| compound | space group | case | method | remark | E_surf [J m⁻²] |
|---|---|---|---|---|---|
| tetrataenite (NiFe) | - | (110) face, 5.3 Å thin film | PBEsol | doubtful: it includes the strain energy of another functional's geometry | 3.00 |
| orthorhombic NiIrSi₂ | Pmn2₁, orthorhombic | (100) face, 3.4 Å thin film | r²SCAN | - | 1.95 |
| fluorite-type Al₂Cu | - | (111) face, 13.2 Å thin film | EAM (force field) | - | 1.05 |
| tetragonal BaNi₂P₂ | I4/mmm, tetragonal | (100) face, 4.0 Å thin film | MACE-MPA-0 (machine-learned potential) | - | 0.78 |
| Al3Ag | Pm-3m | (111) surface, 9.4 Å film | PET-MAD-S 1.6 (machine-learned potential) | - | 0.85 |
| rhombohedral Li₂BiNbO₆ | R3̄, rhombohedral | (112̄0) face, 10.3 Å thin film | LDA | - | 1.25 |
| orthorhombic Ba₃Al₂Si₂ | Immm, orthorhombic | (010) face, 10.2 Å thin film | PET-OMAD-S (machine-learned potential) | - | 0.59 |
| MnCo | P-6m2 | (11-20) surface, 4.9 Å film | PBEsol | doubtful | 3.32 |
| tetragonal TaWMo | I4mm, tetragonal | (110) face, 6.7 Å thin film | MACE-MPA-0 (machine-learned potential) | - | 2.97 |
| SnSiO4 | Cmmm | (010) surface, 9.7 Å film | r²SCAN | - | 1.53 |
| rhombohedral ordered W₀.₈Mo₀.₂ | R3̄m, rhombohedral | (0001) face, 13.7 Å thin film | PW91 | doubtful: it includes the strain energy of another functional's geometry | 3.43 |
| tetragonal YNi₂Si₂ | I4/mmm, tetragonal | (100) face, 5.9 Å thin film | r²SCAN | - | 1.93 |
| orthorhombic RuPt | Pmn2₁, orthorhombic | (100) face, 5.4 Å thin film | PET-OMat-S (machine-learned potential) | - | 2.42 |
| tetragonal ordered Mg₀.₆Zn₀.₄O | I4/mmm, tetragonal | (110) face, 4.2 Å thin film | r2SCAN+D3(BJ)-ATM | - | 1.14 |
| tetragonal LaYV₂O₈ | I4̄m2, tetragonal | (100) face, 10.9 Å thin film | PBE | doubtful: it includes the strain energy of another functional's geometry | 0.40 |
| AuGa | Pnma | (100) surface, 15.5 Å film | PET-MAD-S 1.6 (machine-learned potential) | - | 0.90 |